Simulation summary

Calculations on rocksalt-structured Al0.83Sc0.17N with substitutional Y at a cation fraction of 8.33% (stress-free, one quasi-random Al36Sc8Y4N48 cell) with r2SCAN+rVV10 yield a N effective coordination number of 5.7 and a mean bond length around N of 2.088 Å. With r2SCAN+rVV10, we obtain for wurtzite GaN with 8.33% Be and 8.33% Sn on the cation sublattice (stress-free, one quasi-random Ga40Be4Sn4N48 cell) a N effective coordination number of 3.9 and a mean bond length around N of 1.941 Å. With r2SCAN+rVV10, we obtain for Ca-Hf co-doped h-BN-like GaN (4.17% Ca, 4.17% Hf of cation sites), constrained to be planar (stress-free, one quasi-random Ga44Ca2Hf2N48 cell) a N effective coordination number of 3.6 and a mean bond length around N of 1.962 Å. Calculations on cubic zinc-blende Al0.67Sc0.33N with 4.17% of the cations substituted by Y (stress-free, one quasi-random Al30Sc16Y2N48 cell) with r2SCAN+rVV10 yield a N effective coordination number of 3.8 and a mean bond length around N of 1.961 Å. With r2SCAN+rVV10, we obtain for wurtzite GaN with Zn on 16.7% of the cation sites and Zr on 16.7% of the cation sites ((0001) film at +2% biaxial strain, one quasi-random Ga32Zn8Zr8N48 cell) a N effective coordination number of 3.9 and a mean bond length around N of 1.999 Å. Calculations on Lu-doped layered hexagonal Al0.67Sc0.33N (12.5% of cation sites, layers held flat) (stress-free, one quasi-random Al26Sc16Lu6N48 cell) with r2SCAN+rVV10 yield a N effective coordination number of 4.4 and a mean bond length around N of 2.049 Å. With r2SCAN+rVV10, we obtain for wurtzite GaN with Sr on 12.5% of the cation sites and Ti on 12.5% of the cation sites (stress-free, one quasi-random Ga36Sr6Ti6N48 cell) a N effective coordination number of 3.5 and a mean bond length around N of 1.957 Å. With r2SCAN+rVV10, we obtain for B3-type AlN with cation-site occupancies of 16.7% Ca and 16.7% Si (stress-free, one quasi-random Al32Ca8Si8N48 cell) a N effective coordination number of 3.4 and a mean bond length around N of 1.875 Å. With r2SCAN+rVV10, we obtain for layered hexagonal (held flat) Al0.75Sc0.25N with B on 8.33% of the cation sites (clamped to the wurtzite phase's (0001) plane at +1% biaxial strain, one quasi-random Al32Sc12B4N48 cell) a N effective coordination number of 3.3 and a mean bond length around N of 1.838 Å. Calculations on cubic zinc-blende Al0.67Sc0.33N with 8.33% of the cations substituted by La (stress-free, one quasi-random Al28Sc16La4N48 cell) with r2SCAN+rVV10 yield a N effective coordination number of 3.6 and a mean bond length around N of 1.973 Å. With r2SCAN+rVV10, we obtain for Y-doped wurtzite Ga0.75Sc0.25N with Y on 4.17% of cation sites (stress-free, one quasi-random Ga34Sc12Y2N48 cell) a N effective coordination number of 3.9 and a mean bond length around N of 1.987 Å. With r2SCAN+rVV10, we obtain for La-doped wurtzite Al0.75Sc0.25N with La on 16.7% of cation sites (stress-free, one quasi-random Al28Sc12La8N48 cell) a N effective coordination number of 3.4 and a mean bond length around N of 1.971 Å. Calculations on Al0.75Sc0.25N in the NaCl (B1) structure with 6.25% silicon on the metal sites and compensating metal vacancies on 2.08% of them (stress-free, one quasi-random Al32Sc12Si3N48 cell) with r2SCAN+rVV10 yield a N effective coordination number of 5.6 and a mean bond length around N of 2.059 Å. Calculations on wurtzite GaN with 16.7% Zn and 8.33% Nb on the cation sublattice (stress-free, one quasi-random Ga36Zn8Nb4N48 cell) with r2SCAN+rVV10 yield a N effective coordination number of 3.9 and a mean bond length around N of 1.958 Å. With r2SCAN+rVV10, we obtain for zinc-doped cubic rocksalt Al0.75Sc0.25N (18.8% of cation sites) with a compensating nitrogen deficiency of 6.25% of the N sites (stress-free, one quasi-random Al27Sc12Zn9N45 cell) a N effective coordination number of 5.5 and a mean bond length around N of 2.076 Å. Calculations on wurtzite AlN with Zn on 8.33% of the cation sites and Ti on 8.33% of the cation sites ((0001) film at +3% biaxial strain, one quasi-random Al40Zn4Ti4N48 cell) with r2SCAN+rVV10 yield a N effective coordination number of 3.9 and a mean bond length around N of 1.926 Å. With r2SCAN+rVV10, we obtain for wurtzite AlN with 8.33% Ca and 8.33% Hf on the cation sublattice ((0001) film at +1% biaxial strain, one quasi-random Al40Ca4Hf4N48 cell) a N effective coordination number of 3.7 and a mean bond length around N of 1.926 Å. With r2SCAN+rVV10, we obtain for wurtzite GaN with 8.33% Mg and 8.33% Ge on the cation sublattice (stress-free, one quasi-random Ga40Mg4Ge4N48 cell) a N effective coordination number of 3.9 and a mean bond length around N of 1.943 Å. Calculations on the antipolar Pbca phase of ZrO2 with 3.12% cation-site Nb and 1.56% anion-site N substitution (stress-free, one quasi-random Zr31NbO63N cell) with r2SCAN+rVV10 yield a N effective coordination number of 1.9 and a mean bond length around N of 1.934 Å. Calculations on Al0.67Sc0.33N in the zinc blende structure with magnesium occupying 4.17% of the cation sites and oxygen 4.17% of the anion sites (stress-free, one quasi-random Al30Sc16Mg2N46O2 cell) with r2SCAN+rVV10 yield a N effective coordination number of 3.8, a mean bond length around N of 1.952 Å, an O effective coordination number of 3.7 and a mean bond length around O of 1.992 Å. Calculations on B3-type GaN with cation-site occupancies of 8.33% Sr and 8.33% Ti (stress-free, one quasi-random Ga40Sr4Ti4N48 cell) with r2SCAN+rVV10 yield a N effective coordination number of 3.7 and a mean bond length around N of 1.955 Å. Calculations on B-doped wurtzite Al0.75Sc0.25N with B on 2.08% of cation sites (stress-free, one quasi-random Al35Sc12BN48 cell) with r2SCAN+rVV10 yield a N effective coordination number of 3.8 and a mean bond length around N of 1.917 Å. Calculations on polar orthorhombic (Pca21) HfO2 with V on 12.5% of the cation sites and N on 6.25% of the anion sites (stress-free, one quasi-random Hf28V4O60N4 cell) with r2SCAN+rVV10 yield a N effective coordination number of 1.0 and a mean bond length around N of 1.648 Å. Calculations on wurtzite AlN with 8.33% Zn and 8.33% Zr on the cation sublattice ((0001) film at -2% biaxial strain, one quasi-random Al40Zn4Zr4N48 cell) with r2SCAN+rVV10 yield a N effective coordination number of 3.9 and a mean bond length around N of 1.895 Å. With r2SCAN+rVV10, we obtain for La-doped wurtzite Al0.67Sc0.33N with La on 16.7% of cation sites ((0001) film at +3% biaxial strain, one quasi-random Al24Sc16La8N48 cell) a N effective coordination number of 3.4 and a mean bond length around N of 2.014 Å. Calculations on wurtzite Al0.67Sc0.33N with La on 8.33% of the cation sites ((0001) film at -3% biaxial strain, one quasi-random Al28Sc16La4N48 cell) with r2SCAN+rVV10 yield a N effective coordination number of 3.6 and a mean bond length around N of 1.948 Å. Calculations on hexagonal wurtzite Al0.67Sc0.33N having Ca on 18.8% of its cation sites and compensating vacancies on 6.25% of its N sites (stress-free, one quasi-random Al23Sc16Ca9N45 cell) with r2SCAN+rVV10 yield a N effective coordination number of 3.5 and a mean bond length around N of 1.982 Å. With r2SCAN+rVV10, we obtain for wurtzite GaN with Ca on 8.33% of the cation sites and Hf on 8.33% of the cation sites ((0001) film at -2% biaxial strain, one quasi-random Ga40Ca4Hf4N48 cell) a N effective coordination number of 3.8 and a mean bond length around N of 1.951 Å. With r2SCAN+rVV10, we obtain for zinc blende AlN with Zn on 6.25% of the cation sites and W on 2.08% of the cation sites (stress-free, one quasi-random Al44Zn3WN48 cell) a N effective coordination number of 3.9 and a mean bond length around N of 1.895 Å. Calculations on Ca-Si co-doped h-BN-like AlN (8.33% Ca, 8.33% Si of cation sites), constrained to be planar (clamped to the wurtzite phase's (0001) plane at +3% biaxial strain, one quasi-random Al40Ca4Si4N48 cell) with r2SCAN+rVV10 yield a N effective coordination number of 3.9 and a mean bond length around N of 1.895 Å. With r2SCAN+rVV10, we obtain for Ca-Hf co-doped h-BN-like AlN (12.5% Ca, 12.5% Hf of cation sites), constrained to be planar (stress-free, one quasi-random Al36Ca6Hf6N48 cell) a N effective coordination number of 4.2 and a mean bond length around N of 1.994 Å. Calculations on wurtzite GaN with 8.33% Mg and 8.33% Ti on the cation sublattice ((0001) film at 0% biaxial strain, one quasi-random Ga40Mg4Ti4N48 cell) with r2SCAN+rVV10 yield a N effective coordination number of 3.9 and a mean bond length around N of 1.950 Å.